Simulation summary

| Compound | Space group | Method | Remark | Excess enthalpy over a mechanical mixture of R-3m NbS2 and R-3m WS2 [meV per atom] |
|---|---|---|---|---|
| NbWS4 | P2/m | GFN1-xTB (tight binding) | doubtful: the cell and its end members may not have kept one structure | -35.53 |